Simulation summary

Q: What does r2SCAN+rVV10 give for HgIn₄Br₄ [C2/m]?
A: The electron density of states mass is 0.93 m_e, the effective density of conduction states at 300 K is 2.2e+19 per cm³, the distance to the next conduction band is 0.39 eV, the hole mass is 0.81 m_e, the hole density of states mass is 2.4 m_e and the effective density of valence states at 300 K is 9.2e+19 per cm³.

Task: estimate the r2SCAN+rVV10 result for Gd₂PCl₂ [P3̄m1].
Answer: volume 25.4 Å³ per atom